First-principles data

1. underdense amorphous InGaZnO4 of density 4.75 g/cm³, O atom (neighbours Zn at 1.90 Å (which has 4 O), Zn at 1.91 Å (3 O), In at 2.03 Å (6 O); 2.78 Å from the defect) at interstitial H (charge -1; as H on metal; nearest metals Zn at 1.7 Å, In at 1.9 Å, In at 3.4 Å, Zn at 3.5 Å and Ga at 3.5 Å): LAK ΔSCF on r²SCAN geometries (remark: not checked against measurements; a learned potential made the glass; usually not the lowest form at this charge; includes a lasting rearrangement of the glass; without the cell's charged background, about 0.2 eV higher per unit of positive charge) core-level O 1s binding-energy shift (relative to its element's mean in the defect-free film) -1.30 eV
2. reaction Ti(N(CH3)2)3(Cp)* → Ti(cyclo[CCHCHCHCH])(N(CH3)2)3* + H* on Si-terminated C54-TiSi2(111): optB88-vdW//rev-vdW-DF2 (remark: the same calculation in rev-vdW-DF2 missed its lab check; the surface itself rearranges; no saddle, as the path falls straight to the products) energy of the proposed path's top above the adsorbed reactant 1.14 eV, energy of the proposed path's top relative to the gas-phase reactant -0.24 eV
3. amorphous In-Ga-Zn-O (In:Ga:Zn = 1:3:6), metal atom (of those within 4 Å) whose 1s level changes most at interstitial H (charge +1): DFT-r2SCAN (remark: such values missed their lab check; a learned potential made the glass; some sites aren't minima in HSE06; some sites include a lasting rearrangement of the glass) size of the quadrupole coupling C_Q of ⁶⁷Zn (mean over 10 sites where that is Zn) 31.2 MHz, size of the quadrupole coupling C_Q of ⁶⁷Zn (lowest of 10 sites where that is Zn) 2.5 MHz, size of the quadrupole coupling C_Q of ⁶⁷Zn (highest of 10 sites where that is Zn) 55.1 MHz, scatter (1σ) of the size of the quadrupole coupling C_Q of ⁶⁷Zn (over 10 sites where that is Zn) 18.2 MHz, size of the quadrupole coupling C_Q of ⁶⁷Zn (mean over the 3 sites where it's bonded to 3 O) 54.3 MHz, size of the quadrupole coupling C_Q of ⁶⁷Zn (mean over the 5 sites where it's bonded to 4 O) 25.8 MHz
4. AlMe2Cl adsorbed on fluorinated α-Al2O3(0001), with 5.1 terminal F and 5.1 bridging F per nm², coverage 0.73 × 10¹⁴ cm⁻², molecular state: r²SCAN+rVV10 shortest bond from adsorbate Cl to surface Al 2.21 Å, shortest bond from adsorbate Al to surface F 1.82 Å, largest change in Al-Cl bond length on adsorption 0.331 Å, largest change in Al-C bond length on adsorption -0.012 Å
5. associated pair of B-on-Al and Sc-on-Al defects in wurtzite AlN, located at the 180° domain wall with wall plane (11-20), inversion domain boundary of armchair type, boundary area per complex 107 Å², charge state 0, constituents at (0.333, 0.667, 0) and (-0.667, -0.333, 0) in the nonpolar reference structure, boundary forced to stay flat as it advances: LDA on r²SCAN+rVV10 geometries (remark: not checked against measurements) highest overall climb for the wall to pass the defect (easier direction) 2.177 eV, highest overall climb for the wall to pass the defect (harder direction) 2.177 eV, barrier for the same area of wall without the defect 1.946 eV
6. β-Si3N4(0001) slab carrying 6.0 OH and 6.0 NH surface groups per nm², reaction O-H* + Ru(cymene)(chd) → O-Ru(chd)(cymene·H)* (Ru(cymene)(chd) = (1,3-cyclohexadiene)(p-cymene)ruthenium), 1.50 nm² supercell, gas pressure 10 Pa: transition-state theory on r²SCAN+rVV10 (remark: this method missed its lab check on sticking probabilities; a lower path may exist; the product can fall back, so it assumes a further step that takes 1 s; the saddle may be that of another motion; the slab has a lower form; with estimated vibrations) log10 of the net rate per site in s⁻¹, ignoring competing reactions (150 °C) -16.7, log10 of the net rate per site in s⁻¹, ignoring competing reactions (250 °C) -16.6, log10 of the net rate per site in s⁻¹, ignoring competing reactions (350 °C) -16.6, log10 of the net rate per site in s⁻¹, ignoring competing reactions (450 °C) -16.5
7. CH3N(CH3)CH2CHN(CH)CH3* on Al/Co-terminated CoAl(110): RPBE//rev-vdW-DF2 (remark: the same calculation in rev-vdW-DF2 missed its lab check) formation energy (against CH4(g), NH3(g) and H2(g)) 8.07 eV
8. rupture of the Si–N bond of Si(NHSiH3)2F-NHSiH3 (a molecular model of silicon nitride) by a water molecule aided by the H2PO4⁻ anion under aqueous conditions, 3 additional explicit water molecules, 1 M etchant, associative mechanism: ωB97M-V/SMD//B3LYP-D4 (remark: this method missed its lab check; ωB97M-V's Si-N barriers are far below those from measured etch rates) gas-phase electronic part of the Gibbs energy barrier at 25 °C -95.3 kJ/mol, continuum solvation part of the Gibbs energy barrier at 25 °C 76.1 kJ/mol, zero-point part of the Gibbs energy barrier at 25 °C 3.5 kJ/mol, thermal enthalpy part of the Gibbs energy barrier at 25 °C -4.7 kJ/mol, entropic (-TΔS) part of the Gibbs energy barrier at 25 °C 67.5 kJ/mol
9. F on O's site in amorphous In-Zn oxide (In:Zn = 5:1), at an O site originally bonded to In at 2.06 Å, In at 2.13 Å, In at 2.24 Å, Fermi level at the conduction band minimum, against ½F2 and ½O2: DFT-r2SCAN (remark: a learned potential made the glass; not checked against measurements; one site in one model; in a larger cell the conduction band may take its electrons) formation energy (charge -1) 1.61 eV
10. quartz (SiO2) (space group P3_221), F_O-V_Si associate, q = 0, point group C1: PBEsol at r²SCAN's lattice bond length F-Si (at the defect) 1.578 Å, bond length O-O (at the defect) 1.445 Å
11. Li2Ta3N5 (space group C2/m), r2SCAN-relaxed structure, b < c < a: PBEsol + Boltzmann transport with a constant relaxation time (remark: the same calculation in r2SCAN missed its lab check on Hall coefficients for a constant mean free path; so anisotropic that a polycrystal's value can lie far from the mean) ordinary weak-field Hall coefficient at 295 K (negative if electron-like) (averaged over directions) -2.73 ×10⁻¹⁰ m³/C
12. dication [Ga(C2H3N3)(OH)(H2O)4]²⁺ in water, octahedral, singlet, ligand bound by 1 ring N, protonated at ring N; ligand, in any protonation state: 1,2,4-triazole: B3LYP-D4/C-PCM with no outer waters highest harmonic wavenumber 3817 cm-1
13. one manganese atom on an unsupported 1T-PtSe2 monolayer with two selenium vacancies, one on each side, at the closest possible distance: rev-vdW-DF2 on r²SCAN+rVV10 geometries (remark: the same calculation in r2SCAN+rVV10 missed its lab check) energy relative to the free atom (at the transition state for passing through) -3.39 eV, energy relative to an adatom on the pristine sheet (at the transition state for passing through) -1.47 eV
14. MgO in the rock-salt structure with Be occupying 2 of the 16 Mg sites in the cell, one quasi-random cell, (001) film at 0% biaxial strain, space group Cm: r²SCAN+rVV10 (remark: not checked against measurements) strain energy relative to the stress-free cell 0.0 meV per formula unit, mean in-plane stress (positive if tensile) 0.0 GPa
15. amorphous In-Ga-Zn-O (In:Ga:Zn = 2:1:1), O atom (bonded to 1 In and 3 Ga; 3.06 Å from the defect) at an O vacancy (charge 0; the missing O was bonded to 2 Ga and 1 Zn; nearest metals Zn at 1.5 Å, Ga at 1.6 Å, Ga at 2.3 Å, Ga at 2.5 Å and Ga at 3.4 Å): LAK on r²SCAN geometries (remark: such values missed their lab check; a learned potential made the glass) quadrupole coupling C_Q of ¹⁷O -1.59 MHz
16. the aqueous cleavage of the Ta-O bond of TaO(OH)2-OTaO(OH)2 (a cluster model of Ta2O5) by two HF, 3 further explicit waters, etchant at 1 mol/L, its parts already together, a path on which the metal first binds the new group: r²SCAN-D4/SMD//B3LYP-D4 (remark: this method missed its lab check; the change with temperature is unreliable; the metal has fewer neighbors than in many solids, so may react far more easily than its film; the metal may hold too few waters; ωB97M-V's barriers on metals are below measured ones; forms with a further bridge, which can be much lower, were left out) log10 of the Eyring rate per bond in s⁻¹ (80 °C, 1 mol/L of preassociated etchant) 2.6